Simulation summary

Task: estimate the GGA-PBEsol result for Mo replacing Mg (Mo_{Mg}) (4-fold site) in magnesium boron nitride (Mg₃BN₃) (space group No. 194) (1 in 24).
Answer: total magnetization of the cell 2 μ_B

Q: What does r2SCAN+rVV10 give for Co replacing S (Co_{S}) (site 3 of 3) in titanium trisulfide (TiS₃) (space group No. 11) (1 in 24)?
A: The unit-cell edge length a is 4.967 Å, the cell length b is 3.389 Å, the lattice parameter c is 8.866 Å, the avg. dopant–NN distance (4 neighbors) is 2.619 Å and the change in cell volume per atom is -0.387 %.

Q: What does GGA-PBEsol give for a (010)-oriented surface of Sc₆Cu₅Zn (space group No. 65) (20.5 Å film)?
A: The electronic density of states near the Fermi level (within about 0.2 eV) is 0.744 states/eV per atom.

Task: estimate the r2SCAN+D3(BJ) result for a sheet of ReSTe (space group P-1) (1 layer).
Answer: valence band maximum below the vacuum level 5.2 eV

Task: estimate the HSE result for the (11-20) surface of Cd3Hg2Se5 (space group R3m) (8.6 Å film).
Answer: average nearest-neighbor distance 2.600 Å, slab thickness d between the centres of the outermost atoms 7.028 Å and closest atom–atom distance 2.592 Å

Q: What does r2SCAN+rVV10 give for PtPd2Ni5 (space group Pmm2)?
A: The maximum local spin moment is 0.934 μ_B.

Q: What does rMS-RPBEl give for a (110) film of HfTiNbSn (about 12 Å thick)?
A: The electronic density of states near the Fermi level (within about 0.2 eV) is 0.962 states/eV per atom.

Task: estimate the DFT-LDA result for a neutral F vacancy (V_{F}) (site 1 of 6) in CaSb₂F₁₂ (space group No. 5) (45-atom cell, from the pure elements) (remark: doubtful: it includes the strain energy of another functional's geometry).
Answer: energy of formation 4.2 eV

Task: estimate the DFT-LDA result for neutral interstitial C (Cᵢ) in A15 Mo₃Ge (32-atom cell, Ge-rich) (remark: doubtful: it includes the strain energy of another functional's geometry).
Answer: energy of formation 3.9 eV

Q: What does HSE give for Co₈Ni₂Pt (space group No. 12) (remark: doubtful: it includes the strain energy of another functional's geometry)?
A: The energy relative to the composition-weighted average of Co₈Ni₃ and Co₈Pt₃ in their C2/m forms is 18.99 meV atom⁻¹.

Task: estimate the DFT-LDA result for a neutral native S interstitial (Sᵢ) in Rh₃S₈ (space group No. 148) (33-atom cell, Rh-rich) (remark: doubtful: it includes the strain energy of another functional's geometry).
Answer: energy of formation 2.9 eV

Q: What does MS-B86bl give for ZnCdSn₂S₂Cl₄ (space group No. 12) (remark: doubtful: it includes the strain energy of another functional's geometry)?
A: The energy relative to the composition-weighted average of CdSnSCl₂ and ZnSnSCl₂ in their Cmcm forms is -3.020 meV atom⁻¹.